DFT results

[harmonic transition-state theory on RPBE//rev-vdW-DF2] surface reaction CH3OH_ads → CH3O_ads + H_ads on Mo(110) with 6.2 × 10¹⁴ cm⁻² of preadsorbed I, simulation cell of 1.12 nm² in the surface plane (remark: the reactant is unbound in this method, so this means little): log10 of the forward rate constant in s⁻¹ (200 °C) = 9.9, log10 of the forward rate constant in s⁻¹ (300 °C) = 10.5, log10 of the forward rate constant in s⁻¹ (400 °C) = 10.9
[harmonic transition-state theory on r²SCAN+rVV10//rev-vdW-DF2] the reaction (CH3)2NNH2* → N(CH3)2* + NH2* on Rh(111) precovered with 1.9 (MeCp) per nm², 1.57 nm² cell (remark: the same calculation in rev-vdW-DF2 missed its lab check on clean surfaces' barriers; the slab's lower magnetic state isn't used; may be too fast, as any rise to the separated fragments isn't counted): log10 of the forward rate constant in s⁻¹ (200 °C) = 8.9, log10 of the forward rate constant in s⁻¹ (300 °C) = 9.5, log10 of the forward rate constant in s⁻¹ (400 °C) = 10.0